Computed values

Cr3Mn3O8 (space group No. 12) was studied in PBEsol (remark: not the ground state; doubtful: the moment doesn't fit the electron count, so bands are partly filled on this k-mesh), where its largest single-site spin moment (m_max) equals 3.984 μ_B. A neutral N vacancy in K2NaAg3C6N6 (space group P-31m) (36-atom cell) was studied in PBEsol (remark: doubtful: differences from other cells or methods may come from unequal k-meshes, smearings or other settings), where its largest single-site spin moment (m_max) equals 1.499 μ_B. Pb2RuBiO6 (001) (space group No. 14) (16.6 Å thick) was studied in HSE06 (remark: not the ground state), where its largest single-site spin moment (m_max) equals 1.698 μ_B. Within r²SCAN, Na2Li2RuO4 (space group No. 12) (remark: not the ground state) is found to have a largest single-site spin moment (m_max) of 1.270 μ_B. Cs2RbMnO4 (100) (space group No. 44) (6.3 Å thick) was studied in r²SCAN, where its largest single-site spin moment (m_max) equals 1.540 μ_B. Within r²SCAN, F at the O position (F_{O}) (3-fold site) in CsOsNO3 (space group No. 62) (substitution level 1/12) (remark: doubtful) is found to have a largest single-site spin moment (m_max) of 0.308 μ_B. Within r²SCAN, an isolated sheet of Co2TeO3Cl2 is found to have a largest single-site spin moment (m_max) of 2.623 μ_B. Within LDA+SOC, Co2PtNi (100) (space group No. 139) (3.6 Å thick) is found to have a largest single-site spin moment (m_max) of 1.880 μ_B and a maximum magnitude of the site-projected orbital moment of 0.102 μ_B. MnWN2 (space group No. 194) was studied in HSE03, where its largest single-site spin moment (m_max) equals 4.066 μ_B. Within r²SCAN+rVV10, the (010) surface of LaCrOSe2 (space group C2/m) (7.7 Å film) is found to have a largest single-site spin moment (m_max) of 3.418 μ_B. Within HSE06, Fe2NiAs (100) (space group No. 139) (7.0 Å thick) is found to have a largest single-site spin moment (m_max) of 3.270 μ_B. CuAgB2F10 (space group No. 75) was studied in HSEsol, where its largest single-site spin moment (m_max) equals 0.884 μ_B. Within PBEsol+SOC, SrIr2O6 (space group No. 162) is found to have a largest single-site spin moment (m_max) of 0.004 μ_B. Within r²SCAN, a neutral In vacancy (V_{In}) in Ca3InN3 (space group No. 176) (supercell of 28 atoms) (remark: doubtful) is found to have a largest single-site spin moment (m_max) of 0.785 μ_B. Within HSE06, the (10-10) face of beta1-potassium hexafluorouranate(IV) (5.7 Å thick) is found to have a largest single-site spin moment (m_max) of 1.689 μ_B. Within BEEF-vdW, Bi6O3GeS5 (space group No. 8) (far configuration) is found to have a largest single-site spin moment (m_max) of 0.491 μ_B. Within r²SCAN+rVV10, HgCoC4N4S4 (space group I-4) (remark: doubtful: it relaxed to a cell whose proportions differ from the given one's by over 8%) is found to have a largest single-site spin moment (m_max) of 2.488 μ_B. Within r²SCAN+D3(BJ), V4O3F5 (space group No. 44) is found to have a largest single-site spin moment (m_max) of 1.939 μ_B. W at the Hf position (W_{Hf}) in hafnium pentatelluride (space group No. 63) (substitution level 1/6) was studied in CAM-B3LYP, where its largest single-site spin moment (m_max) equals 0.100 μ_B. Within r²SCAN, CuTiO3 (space group P-1) is found to have a largest single-site spin moment (m_max) of 0.662 μ_B. InMnGaF6 (11-20) (space group No. 149) (10.9 Å thick) was studied in r²SCAN+rVV10, where its largest single-site spin moment (m_max) equals 4.428 μ_B. Within PBEsol, TiVO4 (010) (space group No. 11) (9.2 Å thick) is found to have a largest single-site spin moment (m_max) of 0.741 μ_B. Be2Pr2GeO7 (100) (space group No. 113) (3.8 Å thick) was studied in r²SCAN (remark: not the ground state), where its largest single-site spin moment (m_max) equals 1.869 μ_B. Within PBEsol, HNiOCl (010) (space group No. 160) (6.5 Å thick) (remark: doubtful: the result may have an error that comes from the set-up or the analysis) is found to have a largest single-site spin moment (m_max) of 1.533 μ_B. NaCuZr2F11 (space group No. 2) was studied in PBEsol, where its largest single-site spin moment (m_max) equals 0.749 μ_B. Within HLE16, Na3LiMn2Br4Cl4 (space group No. 6) is found to have a largest single-site spin moment (m_max) of 4.659 μ_B. Within PBEsol, Sr3LaTa2Fe2O12 (space group No. 1) is found to have a largest single-site spin moment (m_max) of 3.711 μ_B. Within HSE06, UPO4Cl (space group Cmcm) is found to have a largest single-site spin moment (m_max) of 1.664 μ_B. Within PBEsol, Zn substituting for Ru in Ba2LaRuO6 (space group R-3) (1 in 4) (remark: not the ground state) is found to have a largest single-site spin moment (m_max) of 1.369 μ_B. Mo at the Nb position (Mo_{Nb}) in KNaLaNbO5 (space group No. 129) (substitution level 1/4) was studied in MS1 (remark: doubtful: differences from other cells or methods may come from unequal k-meshes, smearings or other settings), where its largest single-site spin moment (m_max) equals 0.803 μ_B. N at the O position (N_{O}) (next to 3 Nb) in TaNbO5 (space group No. 11) (10% N-doped) was studied in r²SCAN (remark: doubtful), where its largest single-site spin moment (m_max) equals 0.560 μ_B. Na2Li2IrO4 (001) (space group No. 12) (6.0 Å thick) was studied in HISS, where its largest single-site spin moment (m_max) equals 0.635 μ_B.